Relaxed structures from a DFT study of N on O's site near the interface of SiO2 on the polar faces of Al0.25Ga0.75N

They can include metastable forms and reference structures, such as a clean host or a free molecule. Learned potentials proposed many of the starting structures, and made any amorphous part.

A periodic cell (Al40Ga118H12N151O145Si66, net moment 1 μB), relaxed in HSE06:
532
Lattice="11.0371 11.4701 0 -11.9201 11.4701 0 0.8757 -0.6175 24.9292" pbc="T T T"
N -2.989 7.174 0.5
N -9.179 8.835 0.458
N 2.277 8.827 0.508
N -3.422 18.634 0.498
N 4.606 11.032 0.576
N -6.858 11.062 0.6
N -2.083 4.15 0.697
N 3.292 5.721 0.726
N 0.154 6.431 0.729
N -6.059 7.931 0.7
N 5.416 7.928 0.684
N -2.517 15.619 0.697
N 2.853 17.18 0.726
N -0.279 17.91 0.717
N -5.682 16.358 0.757
N 5.792 16.358 0.756
N -1.168 21.029 0.85
N -1.113 1.129 0.94
N 1.031 3.388 0.862
N -0.73 9.556 0.869
N -3.7 10.319 0.862
N 7.78 10.309 0.858
N -10.042 11.88 0.878
N 1.438 11.87 0.877
N -1.548 12.598 0.945
N -4.698 13.371 0.882
N 6.773 13.365 0.872
N 0.592 14.857 0.86
N 3.684 14.149 0.955
N -7.789 14.161 0.962
Ga -1.191 7.704 1.247
Ga -7.388 9.298 1.226
Ga 4.086 9.287 1.235
Ga -1.627 19.177 1.24
Ga -3.456 5.402 1.259
Ga 1.909 7.019 1.297
Ga -4.262 8.508 1.317
Ga 7.219 8.501 1.308
Al -10.429 10.06 1.286
Al 1.04 10.061 1.322
Ga 6.336 11.539 1.326
Ga -8.18 12.315 1.323
Ga 3.303 12.299 1.312
Ga -0.765 16.163 1.347
Ga -3.891 16.869 1.26
Ga 1.48 18.499 1.274
Ga 2.785 3.971 1.43
Ga -0.333 4.686 1.355
Al 5.018 6.169 1.382
Al 9.481 10.849 1.439
Al -1.997 10.851 1.449
Ga -5.132 11.552 1.363
Ga -2.908 13.857 1.417
Ga 8.559 13.854 1.412
Ga 2.346 15.436 1.429
Al 4.575 17.64 1.383
Al 0.587 1.649 1.465
Al 0.153 13.118 1.465
Ga -6.014 14.636 1.51
Ga 5.459 14.632 1.503
N -3.447 5.447 3.247
N -1.208 7.716 3.225
N -7.374 9.226 3.226
N 4.103 9.219 3.231
N 1.096 9.981 3.227
N -3.887 16.916 3.247
N -1.648 19.187 3.217
N 0.658 21.45 3.204
N 0.624 1.641 3.327
N -0.314 4.685 3.297
N 5.003 6.216 3.282
N 1.967 7.007 3.275
N -4.322 8.482 3.264
N 7.155 8.477 3.257
N -2.038 10.792 3.321
N 9.441 10.791 3.312
N -5.15 11.557 3.311
N 6.325 11.553 3.29
N -8.196 12.323 3.293
N 3.283 12.319 3.288
N 0.185 13.111 3.328
N -0.752 16.159 3.291
N 4.562 17.687 3.283
N 1.529 18.481 3.26
N 2.805 3.997 3.364
N -2.948 13.873 3.359
N 8.526 13.871 3.354
N -6.013 14.674 3.42
N 5.464 14.673 3.414
N 2.365 15.465 3.363
Ga 1.028 3.433 3.949
Ga -2.094 4.205 3.929
Al 3.26 5.745 3.917
Ga 0.158 6.476 3.886
Ga -2.97 7.218 3.9
Al -6.058 7.987 3.868
Al 5.422 7.984 3.87
Al 2.381 8.754 3.894
Ga -0.704 9.497 3.873
Ga -3.823 10.272 3.921
Ga 7.653 10.272 3.906
Ga -6.908 11.019 3.923
Ga 4.573 11.016 3.918
Ga -9.973 11.795 3.877
Ga 1.509 11.798 3.885
Ga -1.597 12.592 3.932
Ga 9.878 12.59 3.927
Ga -7.801 14.124 3.95
Ga 3.678 14.12 3.945
Ga 0.588 14.905 3.947
Ga -2.53 15.678 3.928
Al -5.602 16.444 3.924
Al 5.875 16.443 3.921
Al 2.819 17.217 3.91
Ga -0.278 17.95 3.876
Ga -3.409 18.689 3.894
Al 1.941 20.227 3.884
Ga -1.141 20.968 3.861
Ga -4.712 13.341 3.973
Ga 6.762 13.335 3.962
N 3.233 5.754 5.817
N -6.065 8.025 5.779
N 5.414 8.023 5.78
N 2.402 8.736 5.818
N -0.707 9.51 5.818
N -9.983 11.808 5.823
N 1.496 11.809 5.828
N -5.596 16.443 5.818
N 5.881 16.442 5.816
N 2.79 17.224 5.812
N -0.256 17.921 5.85
N -3.399 18.715 5.846
N 1.961 20.208 5.811
N -1.147 20.981 5.808
N 0.994 3.442 5.879
N -2.041 4.213 5.874
N 0.183 6.45 5.857
N -2.959 7.245 5.851
N -3.858 10.308 5.877
N 7.62 10.307 5.866
N -6.882 11.007 5.887
N 4.596 11.005 5.883
N -1.602 12.581 5.866
N 9.875 12.581 5.861
N -4.73 13.308 5.907
N 6.746 13.306 5.899
N -7.808 14.118 5.888
N 3.67 14.117 5.885
N 0.553 14.913 5.877
N -2.48 15.684 5.874
Al 1.926 6.979 6.424
Al -7.337 9.253 6.448
Al 4.142 9.252 6.448
Ga -2.05 10.78 6.448
Ga 9.428 10.779 6.439
Al 1.485 18.451 6.419
Ga 0.612 21.5 6.449
Ga 0.614 1.62 6.466
Ga 2.779 3.957 6.456
Al -0.298 4.693 6.452
Ga -3.402 5.462 6.515
Ga 5.011 6.246 6.502
Ga -1.179 7.741 6.461
Ga -4.307 8.506 6.497
Ga 7.174 8.506 6.492
Ga 1.054 10.03 6.453
Al -5.157 11.556 6.484
Al 6.322 11.554 6.478
Ga -8.223 12.31 6.477
Ga 3.257 12.309 6.476
Ga 0.173 13.092 6.469
Ga -2.939 13.867 6.455
Ga 8.537 13.864 6.451
Ga -6.025 14.657 6.487
Ga 5.453 14.655 6.482
Ga 2.338 15.427 6.452
Al -0.738 16.166 6.45
Ga -3.842 16.933 6.514
Ga 4.568 17.716 6.498
Ga -1.619 19.212 6.454
N -0.297 4.665 8.335
N 1.93 6.959 8.327
N -0.737 16.136 8.334
N 1.489 18.43 8.322
N 0.648 1.576 8.409
N 2.81 3.918 8.39
N -1.204 7.769 8.406
N -7.3 9.23 8.362
N 4.178 9.229 8.362
N 1.064 10.09 8.417
N -2.042 10.766 8.383
N 9.437 10.766 8.376
N -5.161 11.577 8.379
N 6.318 11.576 8.373
N -8.249 12.354 8.432
N 3.23 12.353 8.432
N 0.206 13.047 8.411
N -2.944 13.854 8.373
N 8.535 13.854 8.369
N -6.056 14.698 8.441
N 5.423 14.698 8.437
N 2.369 15.389 8.386
N -1.645 19.239 8.4
N 0.623 21.561 8.414
N -3.444 5.443 8.467
N 5.061 6.245 8.495
N -4.346 8.481 8.46
N 7.133 8.481 8.456
N -3.885 16.913 8.466
N 4.619 17.716 8.492
Ga 0.116 6.461 8.933
Ga 2.382 8.76 8.91
Al -7.804 14.146 8.937
Al 3.675 14.147 8.933
Ga -0.325 17.932 8.93
Ga 1.94 20.23 8.907
Ga 1.031 3.389 9.029
Ga -2.065 4.164 9.012
Ga 3.278 5.682 9.027
Ga -3.822 10.282 8.998
Ga 7.658 10.281 8.993
Ga -6.917 11.039 9.019
Ga 4.563 11.038 9.015
Al -9.967 11.837 9.034
Al 1.51 11.837 9.033
Ga -1.613 12.571 8.966
Ga 9.866 12.57 8.962
Ga -4.713 13.379 9.019
Ga 6.766 13.379 9.013
Ga 0.591 14.86 9.029
Ga -2.505 15.635 9.012
Ga 2.836 17.153 9.025
Ga -2.967 7.239 9.101
Al -6.056 8.007 9.148
Al 5.424 8.007 9.146
Ga -0.704 9.536 9.07
Al -5.599 16.421 9.134
Al 5.878 16.421 9.132
Ga -3.408 18.709 9.098
Ga -1.146 21.006 9.064
N 2.359 8.688 10.848
N -7.833 14.192 10.774
N 3.645 14.193 10.771
N 1.917 20.158 10.844
N -2.045 4.105 10.923
N 0.155 6.487 10.854
N -3.785 10.292 10.915
N 7.694 10.292 10.909
N -1.622 12.586 10.868
N 9.858 12.585 10.864
N -2.485 15.575 10.923
N -0.287 17.957 10.852
N 0.992 3.308 10.973
N 3.205 5.722 11.011
N -2.945 7.244 11.041
N -6.947 11.02 11.009
N 4.531 11.021 11.006
N -9.933 11.854 10.984
N 1.544 11.853 10.983
N -4.665 13.385 10.967
N 6.815 13.384 10.959
N 0.552 14.778 10.974
N 2.763 17.192 11.009
N -3.386 18.712 11.038
N -6.135 8.079 11.138
N 5.344 8.08 11.137
N -0.654 9.579 11.069
N -5.604 16.401 11.095
N 5.874 16.403 11.092
N -1.097 21.048 11.062
Al 1.875 6.951 11.163
Al 1.434 18.422 11.161
Al 0.547 1.539 11.54
Ga -0.281 4.672 11.513
Ga -10.309 10.046 11.544
Ga -2.047 10.833 11.533
Ga 9.432 10.832 11.529
Ga -5.127 11.584 11.514
Ga 6.353 11.585 11.508
Ga -8.126 12.462 11.47
Ga 3.35 12.461 11.455
Al 0.105 13.009 11.542
Al -2.897 13.839 11.543
Al 8.581 13.838 11.538
Ga -0.721 16.143 11.512
Ga 2.748 3.889 11.644
Ga 1.172 10.047 11.553
Ga -6.099 14.551 11.577
Ga 5.383 14.553 11.572
Ga 2.307 15.36 11.644
Ga -3.316 5.408 11.658
Ga -1.148 7.736 11.73
Ga -4.26 8.544 11.68
Ga 7.22 8.543 11.674
Al -7.538 9.331 11.654
Al 3.942 9.333 11.653
Ga -3.757 16.877 11.659
Ga -1.589 19.207 11.727
Ga 4.975 6.218 11.792
Ga 4.532 17.687 11.794
O -6.832 13.482 13.038
O 4.666 13.501 13.034
O -8.771 9.712 13.107
O 2.697 9.725 13.108
O 0.239 0.95 13.155
H 2.801 3.777 13.167
O -0.089 5.152 13.246
H -0.935 7.852 13.248
O -0.201 12.415 13.157
O -2.595 13.61 13.233
O 8.878 13.607 13.229
H 2.36 15.252 13.168
O -0.527 16.622 13.245
H -1.376 19.323 13.244
O -4.978 11.408 13.283
O 6.501 11.399 13.275
O -2.774 5.273 13.373
O -3.949 8.928 13.445
O 7.537 8.922 13.439
O -3.211 16.728 13.372
O 4.987 6.064 13.62
O 4.541 17.533 13.622
O -2.391 11.049 13.718
O 9.09 11.047 13.709
Si -1.613 12.557 13.94
Si 9.863 12.558 13.936
Si -3.975 10.419 14.03
Si 7.509 10.414 14.021
Si -1.386 5.247 14.181
Si -1.823 16.713 14.181
Si -6.698 13.761 14.646
Si 4.793 13.777 14.64
O 3.301 7.714 14.663
Si -8.456 9.284 14.691
Si 3.025 9.292 14.69
O 2.861 19.177 14.682
O -5.524 14.901 14.78
O 5.961 14.918 14.793
O -7.085 10.075 14.929
O 4.398 10.081 14.917
Si 4.157 6.366 14.964
Si 3.722 17.831 14.975
O -1.303 4.006 15.207
O 3.011 5.239 15.226
O -1.366 6.554 15.173
O -8.166 14.201 15.164
O 3.316 14.198 15.153
O -1.73 15.479 15.215
O 2.578 16.703 15.248
O -1.815 18.024 15.168
O -0.835 1.466 15.467
O 6.939 10.487 15.544
O 5.212 12.516 15.542
O -1.269 12.935 15.47
O -4.545 10.489 15.554
O -6.287 12.505 15.562
O 1.174 3.238 15.662
O 0.74 14.705 15.691
Si 2.7 3.764 15.816
O -9.59 9.56 15.813
O 1.907 9.559 15.83
Si 5.4 10.949 15.839
Si 2.271 15.224 15.829
O -3.697 5.591 15.912
Si -6.087 10.937 15.859
O -4.151 17.061 15.897
Si -0.39 2.956 15.989
Si -0.827 14.423 16
Si -4.779 15.549 16.072
Si 6.71 15.55 16.09
O -6.395 6.563 16.336
O 5.066 6.568 16.331
Si -2.502 6.669 16.297
Si -2.957 18.139 16.287
O -2.811 8.264 16.536
O 8.654 8.264 16.524
O -0.99 21.126 16.649
O -0.528 9.644 16.669
O -3.759 14.485 16.732
O 7.727 14.482 16.747
Si 1.002 9.41 17.182
O -5.968 15.737 17.161
O 5.526 15.738 17.182
Si 0.537 20.87 17.16
O 4.922 10.626 17.337
O 2.955 3.828 17.388
Si -1.978 9.389 17.367
Si 9.485 9.392 17.353
O -6.557 10.59 17.356
O 2.556 15.268 17.397
O -0.82 3.063 17.558
O -2.843 10.738 17.639
O 8.626 10.742 17.631
O -1.276 14.519 17.565
Si 5.61 5.764 17.665
O -1.98 6.181 17.75
Si 5.18 17.237 17.678
O -2.437 17.648 17.74
O 0.648 19.415 17.913
O 1.139 7.973 17.966
Si -2.368 2.97 18.075
Si -2.83 14.436 18.067
O -10.036 10.543 18.231
O 1.453 10.576 18.234
O -4.527 6.281 18.507
O 6.938 6.28 18.491
O 4.409 5.642 18.728
O 3.968 17.122 18.73
Si 3.146 4.625 18.755
Si 2.71 16.097 18.751
O -2.03 20.384 18.85
Si -3.014 5.779 18.929
O -1.577 8.918 18.867
Si -6.521 11.016 18.913
Si 4.964 11.062 18.889
O -3.028 13.06 18.865
O 8.498 13.062 18.875
Si -3.473 17.247 18.918
O 1.86 5.567 19.023
Si -3.424 11.509 18.964
Si 8.062 11.521 18.958
O 1.404 17.024 18.971
O -2.855 4.168 19.067
O -7.403 12.365 19.125
O 4.071 12.4 19.121
O -3.316 15.635 19.058
O -4.993 11.388 19.188
O 6.488 11.449 19.162
Si 1.435 7.095 19.326
Si 0.952 18.545 19.274
O 4.481 9.763 19.746
O 3.417 3.431 19.795
O -7.013 9.733 19.794
Si -10.222 11.101 19.755
Si 1.268 11.124 19.761
O 2.972 14.927 19.821
O 2.118 1.179 19.952
O 1.677 12.673 19.966
O 2.175 19.291 20.016
O 2.673 7.822 20.076
Si -8.32 13.325 20.073
Si 3.16 13.35 20.087
Si 9.969 9.839 20.186
Si -1.498 9.851 20.198
O -0.253 10.869 20.198
O 11.207 10.865 20.183
O -2.529 6.495 20.288
O 0.142 6.929 20.311
O -2.784 10.804 20.275
O 8.676 10.785 20.266
O -2.999 17.962 20.28
O -0.332 18.364 20.269
Si -8.197 9.113 20.718
Si 3.327 9.157 20.714
O -9.318 10.273 20.802
O 2.186 10.296 20.798
Si -1.266 7.14 21.072
Si -1.723 18.593 21.054
O -1.426 8.73 21.338
O -1.866 20.185 21.321
O -7.583 13.367 21.506
O 3.894 13.375 21.521
O -6.123 11.231 22.108
O 5.418 11.267 22.055
O -7.835 8.667 22.243
N 3.747 8.871 22.375
O -1.372 6.473 22.578
Si -6.682 12.639 22.605
Si 4.816 12.636 22.598
O -1.816 17.921 22.558
O 6.243 8.592 23.104
O 5.375 4.248 23.23
O -5.33 8.642 23.18
O 4.928 15.705 23.217
O 0 4.277 23.301
O 1.585 7.288 23.285
O -0.435 15.751 23.305
O 1.13 18.778 23.258
O -1.28 1.921 23.393
O -2.696 4.114 23.401
O 2.767 4.695 23.356
O -4.079 6.263 23.41
O -5.504 13.434 23.388
O -1.699 13.385 23.393
O 5.974 13.436 23.404
O -3.13 15.563 23.398
O 2.325 16.174 23.352
O -4.507 17.704 23.417
O 1.543 0.868 23.522
O 4.663 6.646 23.543
Ga 5.972 10.316 23.476
Ga -5.455 10.38 23.54
O 1.121 12.341 23.526
O -2.747 8.332 23.588
O 8.768 8.315 23.59
Si 2.701 8.365 23.642
O 10.313 10.358 23.635
O -3.711 10.909 23.596
O 7.719 10.873 23.614
O 4.23 18.1 23.565
Si 2.271 19.847 23.559
Ga 1.201 5.553 23.705
Si -2.521 6.747 23.689
O 1.964 9.843 23.692
O -9.462 9.859 23.689
O -1.139 10.345 23.654
O -7.799 12.127 23.742
O 3.704 12.065 23.721
Ga -4.896 15.201 23.736
Ga 6.577 15.204 23.734
Ga 0.763 17.039 23.691
Si -2.95 18.2 23.684
Si -1.272 3.463 23.811
Si 6.166 7.222 23.837
Si -1.701 14.927 23.81
Ga -0.206 0.592 23.889
Si 4.208 5.096 23.855
Si -5.327 7.241 23.854
Ga -0.627 12.057 23.894
Si 3.771 16.558 23.853
Si 8.849 9.845 24.017
Si -2.612 9.855 24.024
Si -9.203 11.411 24.05
Si 2.281 11.391 24.047
H 1.931 2.751 24.768
H 0.099 9.044 24.779
H -3.857 12.722 24.788
H 7.609 12.724 24.778
H 1.494 14.218 24.766
H -0.347 20.508 24.76
H -6.812 13.577 24.879
H 4.669 13.572 24.872
